DFT results

Task: estimate the transition-state theory with Eckart tunneling on CCSD(T)//ωB97X-D3(BJ) result for the gas-phase formation of SiCl(CH3)3 and Al(CH3)Cl2 from Si(CH3)4 and AlCl3 via ligand exchange (remark: not checked against measurements).
Answer: log10(k_∞/cm³ molecule⁻¹ s⁻¹) at 100 °C -31.4, log10(k_∞/cm³ molecule⁻¹ s⁻¹) at 200 °C -27.8, log10(k_∞/cm³ molecule⁻¹ s⁻¹) at 300 °C -25.5 and log10(k_∞/cm³ molecule⁻¹ s⁻¹) at 400 °C -23.8

Q: What does transition-state theory with Eckart tunneling on PBE0-D3(BJ)//ωB97X-D3(BJ) give for the gas-phase reaction Al(CH3CH(CH3)O)(CH3)2 + Si(CH3)(OSiH3)3 → Al(CH3)3 + Si(OSiH3)3(OCH(CH3)2) (second reactant: a molecular model of a methyl; surface modeled: a low-k organosilicate) (remark: not checked against measurements; another of the model's groups binds in the highest saddle, which may lie too low)?
A: The log10(k_∞/cm³ molecule⁻¹ s⁻¹) at 100 °C is -25.5, the log10(k_∞/cm³ molecule⁻¹ s⁻¹) at 200 °C is -24.0, the log10(k_∞/cm³ molecule⁻¹ s⁻¹) at 300 °C is -22.9 and the log10(k_∞/cm³ molecule⁻¹ s⁻¹) at 400 °C is -22.1.

Q: What does transition-state theory with Eckart tunneling on r²SCAN-D4//ωB97X-D3(BJ) give for the gas-phase ligand exchange VOCl3 + AlH3 → VH(O)Cl2 + AlH2Cl (remark: not checked against measurements; in ωB97M-V at 300 °C it's limited by collisions, so only an upper bound; overstated, as the saddle lies below the reactants; the pair may be trapped as a complex)?
A: The log10(k_∞/cm³ molecule⁻¹ s⁻¹) at 100 °C is -9.4, the log10(k_∞/cm³ molecule⁻¹ s⁻¹) at 200 °C is -9.3, the log10(k_∞/cm³ molecule⁻¹ s⁻¹) at 300 °C is -9.4 and the log10(k_∞/cm³ molecule⁻¹ s⁻¹) at 400 °C is -9.7.

Q: What does transition-state theory with Eckart tunneling on CCSD(T)//ωB97X-D3(BJ) give for the gas-phase oxidative addition RhCl3 + HCl → RhHCl4 (remark: the same calculation in ωB97M-V missed its lab check on rates; a ground state's spin is unsure; needs a change of spin, so may be far slower; may be far slower at low pressure; a path in another spin may be far faster; its basis overbinds saddles with such heavy atoms, so the barrier is probably too low)?
A: The common logarithm of the limiting high-pressure second-order rate constant in cm³/(molecule·s) at 100 °C via the triplet pathway is -26.5, the common logarithm of the limiting high-pressure second-order rate constant in cm³/(molecule·s) at 200 °C via the triplet pathway is -23.5, the common logarithm of the limiting high-pressure second-order rate constant in cm³/(molecule·s) at 300 °C via the triplet pathway is -21.5 and the common logarithm of the limiting high-pressure second-order rate constant in cm³/(molecule·s) at 400 °C via the triplet pathway is -20.0.

Q: What does transition-state theory with Eckart tunneling on PW6B95-D3(BJ)//ωB97X-D3(BJ) give for the vapor-phase conversion of BCl3 and SiCl3 into BCl2 and SiCl4 by an abstraction mechanism?
A: The log10(k_∞/cm³ molecule⁻¹ s⁻¹) at 100 °C is -23.0, the log10(k_∞/cm³ molecule⁻¹ s⁻¹) at 200 °C is -21.2, the log10(k_∞/cm³ molecule⁻¹ s⁻¹) at 300 °C is -20.1 and the log10(k_∞/cm³ molecule⁻¹ s⁻¹) at 400 °C is -19.2.

Task: estimate the transition-state theory with Eckart tunneling on r²SCAN-D4//ωB97X-D3(BJ) result for the vapor-phase conversion of RhCl(CO)2 and SiH3 into Rh(CO)2 and SiH3Cl by an abstraction mechanism (remark: not checked against measurements; in ωB97M-V at 300 °C it's limited by collisions, so only an upper bound; overstated, as the saddle lies below the reactants).
Answer: log10(k_∞/cm³ molecule⁻¹ s⁻¹) at 100 °C -9.4, log10(k_∞/cm³ molecule⁻¹ s⁻¹) at 200 °C -9.3, log10(k_∞/cm³ molecule⁻¹ s⁻¹) at 300 °C -9.3 and log10(k_∞/cm³ molecule⁻¹ s⁻¹) at 400 °C -9.2

Task: estimate the transition-state theory with Eckart tunneling on ωB97M-V//ωB97X-D3(BJ) result for the gas-phase abstraction AlH(CH3)2 + OH → Al(CH3)2 + H2O (remark: in ωB97M-V at 300 °C it's limited by collisions, so only an upper bound; overstated, as the saddle lies below the reactants).
Answer: log10(k_∞/cm³ molecule⁻¹ s⁻¹) at 100 °C -9.2, log10(k_∞/cm³ molecule⁻¹ s⁻¹) at 200 °C -9.2, log10(k_∞/cm³ molecule⁻¹ s⁻¹) at 300 °C -9.1 and log10(k_∞/cm³ molecule⁻¹ s⁻¹) at 400 °C -9.1

Task: estimate the transition-state theory with Eckart tunneling on PW6B95-D3(BJ)//ωB97X-D3(BJ) result for the gas-phase protolysis SiH2Cl2 + N2H4 → SiHCl2NHNH2 + H2 (remark: the same calculation in ωB97M-V missed its lab check on rates).
Answer: log10(k_∞/cm³ molecule⁻¹ s⁻¹) at 100 °C -31.4, log10(k_∞/cm³ molecule⁻¹ s⁻¹) at 200 °C -28.0, log10(k_∞/cm³ molecule⁻¹ s⁻¹) at 300 °C -25.6 and log10(k_∞/cm³ molecule⁻¹ s⁻¹) at 400 °C -23.8

Task: estimate the transition-state theory with Eckart tunneling on PBE0-D3(BJ)//ωB97X-D3(BJ) result for the homogeneous gas-phase silylation step ScBr3 + Si2H6 → Sc(SiH3)Br2 + SiH3Br (remark: not checked against measurements).
Answer: log10(k_∞/cm³ molecule⁻¹ s⁻¹) at 100 °C -27.7, log10(k_∞/cm³ molecule⁻¹ s⁻¹) at 200 °C -24.0, log10(k_∞/cm³ molecule⁻¹ s⁻¹) at 300 °C -22.1 and log10(k_∞/cm³ molecule⁻¹ s⁻¹) at 400 °C -20.9

Task: estimate the transition-state theory with Eckart tunneling on r²SCAN-D4//ωB97X-D3(BJ) result for the gas-phase protolysis Pt(CH3)3Cp + CH3OH → Pt(CH3O)(CH3)2Cp + CH4 (remark: the same calculation in ωB97M-V missed its lab check on rates).
Answer: log10(k_∞/cm³ molecule⁻¹ s⁻¹) at 100 °C -35.5, log10(k_∞/cm³ molecule⁻¹ s⁻¹) at 200 °C -31.3, log10(k_∞/cm³ molecule⁻¹ s⁻¹) at 300 °C -28.4 and log10(k_∞/cm³ molecule⁻¹ s⁻¹) at 400 °C -26.3

Task: estimate the transition-state theory with Eckart tunneling on r²SCAN-D4//ωB97X-D3(BJ) result for the gas-phase oxidative addition Rh(acac)(CO) + N2H4 → Rh(acac)(NH2)2(CO) (acac: acetylacetonate) (remark: the same calculation in ωB97M-V missed its lab check on rates; spin-contaminated; may be far slower at low pressure).
Answer: log10(k_∞/cm³ molecule⁻¹ s⁻¹) at 100 °C -13.8, log10(k_∞/cm³ molecule⁻¹ s⁻¹) at 200 °C -13.9, log10(k_∞/cm³ molecule⁻¹ s⁻¹) at 300 °C -14.0 and log10(k_∞/cm³ molecule⁻¹ s⁻¹) at 400 °C -13.9

Task: estimate the transition-state theory with Eckart tunneling on PW6B95-D3(BJ)//ωB97X-D3(BJ) result for the gas-phase formation of Mo(C2H5)F5 and Al(C2H5)2F from MoF6 and Al(C2H5)3 via ligand exchange (remark: not checked against measurements).
Answer: log10(k_∞/cm³ molecule⁻¹ s⁻¹) at 100 °C -13.6, log10(k_∞/cm³ molecule⁻¹ s⁻¹) at 200 °C -13.9, log10(k_∞/cm³ molecule⁻¹ s⁻¹) at 300 °C -14.1 and log10(k_∞/cm³ molecule⁻¹ s⁻¹) at 400 °C -14.2

Q: What does transition-state theory with Eckart tunneling on r²SCAN-D4//ωB97X-D3(BJ) give for the gas-phase oxygen transfer Rh(acac)(CO) + N2O → RhO(acac)(CO) + N2 (acac: acetylacetonate) (remark: the same calculation in ωB97M-V missed its lab check on rates; spin-contaminated; needs a change of spin, so may be far slower)?
A: The log10 of the high-pressure-limit rate constant (cm³ molecule⁻¹ s⁻¹) for the singlet pathway at 100 °C is -15.7, the log10 of the high-pressure-limit rate constant (cm³ molecule⁻¹ s⁻¹) for the singlet pathway at 200 °C is -15.2, the log10 of the high-pressure-limit rate constant (cm³ molecule⁻¹ s⁻¹) for the singlet pathway at 300 °C is -14.9 and the log10 of the high-pressure-limit rate constant (cm³ molecule⁻¹ s⁻¹) for the singlet pathway at 400 °C is -14.6.

Task: estimate the transition-state theory with Eckart tunneling on ωB97M-V//ωB97X-D3(BJ) (ωB97X-V for some structures) result for the gas-phase reaction MoO2Br2 + SiH(NH2)3 → MoH(O)(OSi(NH2)3)Br2 (second reactant: a molecular model of a hydride on nitride; surface modeled: silicon nitride) (remark: not checked against measurements; another of the model's groups binds in the highest saddle, which may lie too low).
Answer: log10(k_∞/cm³ molecule⁻¹ s⁻¹) at 100 °C -19.4, log10(k_∞/cm³ molecule⁻¹ s⁻¹) at 200 °C -18.8, log10(k_∞/cm³ molecule⁻¹ s⁻¹) at 300 °C -18.3 and log10(k_∞/cm³ molecule⁻¹ s⁻¹) at 400 °C -18.0

Q: What does transition-state theory with Eckart tunneling on PBE0-D3(BJ)//ωB97X-D3(BJ) give for the gas-phase protolysis BCl3 + HN(CH3)2 → BCl2N(CH3)2 + HCl (remark: the same calculation in ωB97M-V missed its lab check on rates; overstated, as the saddle lies below the reactants)?
A: The log10(k_∞/cm³ molecule⁻¹ s⁻¹) at 100 °C is -12.9, the log10(k_∞/cm³ molecule⁻¹ s⁻¹) at 200 °C is -13.2, the log10(k_∞/cm³ molecule⁻¹ s⁻¹) at 300 °C is -13.4 and the log10(k_∞/cm³ molecule⁻¹ s⁻¹) at 400 °C is -13.5.

Q: What does transition-state theory with Eckart tunneling on CCSD(T)//ωB97X-D3(BJ) give for the gas-phase reaction HN(CH3)2 + cyclo[OSiH2OSiH2OSiH2] → CH3N(CH3)SiH2OSiH2OSiH2OH (second reactant: a molecular model of a siloxane ring of three Si; surface modeled: silica) (remark: not checked against measurements)?
A: The log10(k_∞/cm³ molecule⁻¹ s⁻¹) at 100 °C is -26.8, the log10(k_∞/cm³ molecule⁻¹ s⁻¹) at 200 °C is -24.2, the log10(k_∞/cm³ molecule⁻¹ s⁻¹) at 300 °C is -22.4 and the log10(k_∞/cm³ molecule⁻¹ s⁻¹) at 400 °C is -21.2.

Task: estimate the transition-state theory with Eckart tunneling on ωB97M-V//ωB97X-D3(BJ) result for the gas-phase formation of TaHF4 and SiH3SiH2F from TaF5 and Si2H6 via ligand exchange (remark: not checked against measurements).
Answer: log10(k_∞/cm³ molecule⁻¹ s⁻¹) at 100 °C -23.6, log10(k_∞/cm³ molecule⁻¹ s⁻¹) at 200 °C -21.6, log10(k_∞/cm³ molecule⁻¹ s⁻¹) at 300 °C -20.2 and log10(k_∞/cm³ molecule⁻¹ s⁻¹) at 400 °C -19.3

Q: What does transition-state theory with Eckart tunneling on PBE0-D3(BJ)//ωB97X-D3(BJ) (ωB97X-V for some structures) give for the gas-phase ligand exchange WCl6 + BH3 → WHCl5 + BH2Cl (remark: not checked against measurements; one step's saddle wasn't found in DFT)?
A: The log10(k_∞/cm³ molecule⁻¹ s⁻¹) at 100 °C is -14.1, the log10(k_∞/cm³ molecule⁻¹ s⁻¹) at 200 °C is -13.7, the log10(k_∞/cm³ molecule⁻¹ s⁻¹) at 300 °C is -13.3 and the log10(k_∞/cm³ molecule⁻¹ s⁻¹) at 400 °C is -13.1.

Q: What does transition-state theory with Eckart tunneling on CCSD(T)//ωB97X-D3(BJ) give for the gas-phase oxidative addition of CH3CH2I to RhCl(CO)2 to form Rh(C2H5)ClI(CO)2 (remark: the same calculation in ωB97M-V missed its lab check on rates; may be far slower at low pressure; backside and radical paths weren't searched; its basis overbinds saddles with such heavy atoms, so the barrier is probably too low)?
A: The log10(k_∞/cm³ molecule⁻¹ s⁻¹) at 100 °C is -15.4, the log10(k_∞/cm³ molecule⁻¹ s⁻¹) at 200 °C is -15.4, the log10(k_∞/cm³ molecule⁻¹ s⁻¹) at 300 °C is -15.3 and the log10(k_∞/cm³ molecule⁻¹ s⁻¹) at 400 °C is -15.3.

Q: What does transition-state theory with Eckart tunneling on ωB97M-V//ωB97X-D3(BJ) give for the gas-phase ligand exchange WCl6 + AlH3 → WHCl5 + AlH2Cl (remark: not checked against measurements; part of the path wasn't followed, so the barrier may be higher)?
A: The log10(k_∞/cm³ molecule⁻¹ s⁻¹) at 100 °C is -14.5, the log10(k_∞/cm³ molecule⁻¹ s⁻¹) at 200 °C is -14.0, the log10(k_∞/cm³ molecule⁻¹ s⁻¹) at 300 °C is -13.7 and the log10(k_∞/cm³ molecule⁻¹ s⁻¹) at 400 °C is -13.4.

Task: estimate the transition-state theory with Eckart tunneling on PW6B95-D3(BJ)//ωB97X-D3(BJ) result for the vapor-phase conversion of SiH(CH3)3 and OH into Si(CH3)3 and H2O by an abstraction mechanism (remark: overstated, as the saddle lies below the reactants).
Answer: log10(k_∞/cm³ molecule⁻¹ s⁻¹) at 100 °C -10.3, log10(k_∞/cm³ molecule⁻¹ s⁻¹) at 200 °C -10.5, log10(k_∞/cm³ molecule⁻¹ s⁻¹) at 300 °C -10.6 and log10(k_∞/cm³ molecule⁻¹ s⁻¹) at 400 °C -10.7

Q: What does transition-state theory with Eckart tunneling on PW6B95-D3(BJ)//ωB97X-D3(BJ) give for the gas-phase ligand exchange MoH2Cp2 + SiH2I2 → MoHCp2I + SiH3I (remark: not checked against measurements; part of the path wasn't followed, so the barrier may be higher)?
A: The log10(k_∞/cm³ molecule⁻¹ s⁻¹) at 100 °C is -25.9, the log10(k_∞/cm³ molecule⁻¹ s⁻¹) at 200 °C is -23.7, the log10(k_∞/cm³ molecule⁻¹ s⁻¹) at 300 °C is -22.2 and the log10(k_∞/cm³ molecule⁻¹ s⁻¹) at 400 °C is -21.1.

Task: estimate the transition-state theory with Eckart tunneling on r²SCAN-D4//ωB97X-D3(BJ) result for the gas-phase reaction HfI4 + Si(OCH3)(OSiH3)3 → Hf(CH3O)I3 + SiI(OSiH3)3 (second reactant: a molecular model of a methoxy group; surface modeled: silica) (remark: not checked against measurements; another of the model's groups binds in the highest saddle, which may lie too low; overstated, as the saddle lies below the reactants).
Answer: log10(k_∞/cm³ molecule⁻¹ s⁻¹) at 100 °C -22.1, log10(k_∞/cm³ molecule⁻¹ s⁻¹) at 200 °C -21.1, log10(k_∞/cm³ molecule⁻¹ s⁻¹) at 300 °C -20.5 and log10(k_∞/cm³ molecule⁻¹ s⁻¹) at 400 °C -19.9

Task: estimate the transition-state theory with Eckart tunneling on ωB97M-V//ωB97X-D3(BJ) result for the protonolysis reaction SiF4(g) + CH3OH(g) → SiF3OCH3(g) + HF(g) (remark: this method missed its lab check on rates).
Answer: log10(k_∞/cm³ molecule⁻¹ s⁻¹) at 100 °C -24.2, log10(k_∞/cm³ molecule⁻¹ s⁻¹) at 200 °C -22.0, log10(k_∞/cm³ molecule⁻¹ s⁻¹) at 300 °C -20.5 and log10(k_∞/cm³ molecule⁻¹ s⁻¹) at 400 °C -19.4

Q: What does transition-state theory with Eckart tunneling on PBE0-D3(BJ)//ωB97X-D3(BJ) give for the gas-phase oxidative addition of SiH2Cl2 to CuI to form Cu(SiH2Cl)ClI (remark: the same calculation in ωB97M-V missed its lab check on rates; needs a change of spin, so may be far slower; may be far slower at low pressure; a path in another spin may be far faster)?
A: The common logarithm of the limiting high-pressure second-order rate constant in cm³/(molecule·s) at 100 °C via the triplet pathway is -38.5, the common logarithm of the limiting high-pressure second-order rate constant in cm³/(molecule·s) at 200 °C via the triplet pathway is -33.0, the common logarithm of the limiting high-pressure second-order rate constant in cm³/(molecule·s) at 300 °C via the triplet pathway is -29.5 and the common logarithm of the limiting high-pressure second-order rate constant in cm³/(molecule·s) at 400 °C via the triplet pathway is -27.0.

Task: estimate the transition-state theory with Eckart tunneling on PBE0-D3(BJ)//ωB97X-D3(BJ) result for the gas-phase reaction CH3CH2OH + Si(OCH3)(OSiH3)3 → Si(OH)(OSiH3)3 + CH3CH2OCH3 (second reactant: a molecular model of a methoxy group; surface modeled: silica) (remark: not checked against measurements).
Answer: log10(k_∞/cm³ molecule⁻¹ s⁻¹) at 100 °C -53.0, log10(k_∞/cm³ molecule⁻¹ s⁻¹) at 200 °C -45.1, log10(k_∞/cm³ molecule⁻¹ s⁻¹) at 300 °C -39.9 and log10(k_∞/cm³ molecule⁻¹ s⁻¹) at 400 °C -36.2

Q: What does transition-state theory with Eckart tunneling on ωB97M-V//ωB97X-D3(BJ) give for the gas-phase ligand exchange SiCl4 + Zn(C2H5)2 → SiCl3CH2CH3 + Zn(C2H5)Cl (remark: not checked against measurements)?
A: The log10(k_∞/cm³ molecule⁻¹ s⁻¹) at 100 °C is -28.1, the log10(k_∞/cm³ molecule⁻¹ s⁻¹) at 200 °C is -25.4, the log10(k_∞/cm³ molecule⁻¹ s⁻¹) at 300 °C is -23.6 and the log10(k_∞/cm³ molecule⁻¹ s⁻¹) at 400 °C is -22.3.

Q: What does transition-state theory with Eckart tunneling on PBE0-D3(BJ)//ωB97X-D3(BJ) give for the gas-phase reaction Si(CH3)3(N(CH3)2) + SiF(OH)(OSiH3)2 → Si(CH3)3(OSiF(OSiH3)2) + HN(CH3)2 (second reactant: a molecular model of a silanol beside a fluoride; surface modeled: silica) (remark: not checked against measurements)?
A: The log10(k_∞/cm³ molecule⁻¹ s⁻¹) at 100 °C is -20.7, the log10(k_∞/cm³ molecule⁻¹ s⁻¹) at 200 °C is -20.1, the log10(k_∞/cm³ molecule⁻¹ s⁻¹) at 300 °C is -19.7 and the log10(k_∞/cm³ molecule⁻¹ s⁻¹) at 400 °C is -19.4.

Task: estimate the transition-state theory with Eckart tunneling on PBE0-D3(BJ)//ωB97X-D3(BJ) result for the gas-phase protolysis SiH2I2 + N2H4 → SiH2INHNH2 + HI (remark: the same calculation in ωB97M-V missed its lab check on rates).
Answer: log10(k_∞/cm³ molecule⁻¹ s⁻¹) at 100 °C -15.0, log10(k_∞/cm³ molecule⁻¹ s⁻¹) at 200 °C -14.9, log10(k_∞/cm³ molecule⁻¹ s⁻¹) at 300 °C -14.8 and log10(k_∞/cm³ molecule⁻¹ s⁻¹) at 400 °C -14.7

Q: What does transition-state theory with Eckart tunneling on PW6B95-D3(BJ)//ωB97X-D3(BJ) give for the gas-phase addition MoO2F2 + H2O → MoO(OH)2F2 (remark: not checked against measurements; may be far slower at low pressure)?
A: The log10(k_∞/cm³ molecule⁻¹ s⁻¹) at 100 °C is -21.8, the log10(k_∞/cm³ molecule⁻¹ s⁻¹) at 200 °C is -20.2, the log10(k_∞/cm³ molecule⁻¹ s⁻¹) at 300 °C is -19.1 and the log10(k_∞/cm³ molecule⁻¹ s⁻¹) at 400 °C is -18.2.

Task: estimate the transition-state theory with Eckart tunneling on PW6B95-D3(BJ)//ωB97X-D3(BJ) result for the gas-phase oxidative addition Ru(C2H5)Cp(CO) + SiH2Cl2 → Ru(SiH2Cl)(C2H5)CpCl(CO) (remark: the same calculation in ωB97M-V missed its lab check on rates; part of the path wasn't followed, so the barrier may be higher; may be far slower at low pressure).
Answer: log10(k_∞/cm³ molecule⁻¹ s⁻¹) at 100 °C -17.8, log10(k_∞/cm³ molecule⁻¹ s⁻¹) at 200 °C -17.3, log10(k_∞/cm³ molecule⁻¹ s⁻¹) at 300 °C -17.0 and log10(k_∞/cm³ molecule⁻¹ s⁻¹) at 400 °C -16.7

Task: estimate the transition-state theory with Eckart tunneling on CCSD(T)//ωB97X-D3(BJ) result for the gas-phase formation of PtHCl(CO)2 and SiHCl3 from PtCl2(CO)2 and SiH2Cl2 via ligand exchange (remark: not checked against measurements; its basis overbinds saddles with such heavy atoms, so the barrier is probably too low).
Answer: log10(k_∞/cm³ molecule⁻¹ s⁻¹) at 100 °C -30.3, log10(k_∞/cm³ molecule⁻¹ s⁻¹) at 200 °C -27.1, log10(k_∞/cm³ molecule⁻¹ s⁻¹) at 300 °C -25.0 and log10(k_∞/cm³ molecule⁻¹ s⁻¹) at 400 °C -23.5